At the hybrid DFT (HSE06) level, orthorhombic CdHg2Se2S [Cmc2_1, orthorhombic] shows a computed smallest valence-to-conduction band separation at the same k-point of 0.62 eV.
At the G0W0 with spin-orbit coupling level, orthorhombic ZnTeO4 [Pbcn, orthorhombic] shows a computed band gap of 3.6 eV.
According to a photodiode's simulation (drift-diffusion, with G0W0's gap and AMSET on r²SCAN's bands), zircon-type ScAsO4 [I4_1/amd, tetragonal] (wavelength: 193, thickness: 1000, diameter: 30, bias: 2, gap: G0W0, bands: semilocal) (remark: for evenly absorbed light, since the calculation absorbs none) has a photodiode f_3dB of 3.18 GHz and a photodiode saturation current density of 1756.3 A/cm².
At the perturbation theory (r²SCAN) level, Ba5(BO3)3(CN) [C2221] shows an ε_∞ (AMSET input) of 3.1.
According to DFT (r2SCAN), the (211) face of tetragonal titanium tantalum germanide Ti2TaGe2 [P4/mbm, tetragonal] has an electron work function of 4.2 eV.
At the ensemble Monte Carlo (on r²SCAN's valleys corrected by HSE06) level, Ga2SbAs [I-42d] shows an average electron velocity over the first 50 nm at 100 kV/cm of 5.65 10⁷ cm/s and an electron drift velocity v_d at E = 100 kV/cm of 0.59 10⁷ cm/s.
According to DFT (r2SCAN), rhombohedral CaHfB2O6 [R-3, rhombohedral] has a net magnetization of 0.0 μ_B/atom.
At the DFT (r2SCAN) level, rock-salt ScSe shows a shear modulus μ of 45 GPa and an elastic modulus of 116 GPa.